DFT results

The (011) surface of SrTaO3 (space group Pnma) was studied in DFT-r2SCAN, where its WF equals 2.29 eV. Within DFT-r2SCAN, a (010) slab of orthorhombic WB is found to have a WF of 4.56 eV. A (0001) slab of Ta4Er3Ho3B20 (space group P6/mmm) was studied in DFT (LDA), where its WF equals 3.33 eV. Within r2SCAN+D4, a (0001) slab of La3Ge2C12 (space group P-3m1) is found to have a WF of 3.54 eV. A (001) slab of Sn3NiY (space group I4/mmm) (ISPIN = 1) was studied in DFT-r2SCAN, where its WF equals 5.01 eV. A (10-11) slab of Fe6Si2P (space group P-62m) was studied in DFT-r2SCAN, where its WF equals 4.27 eV. Within DFT-r2SCAN, the (331) surface of Ti2MnFe (space group Fm-3m) is found to have a WF of 3.97 eV. Within DFT-r2SCAN, the (001) surface of BaSc3InO2 (space group P4/nmm) is found to have a WF of 2.10 eV.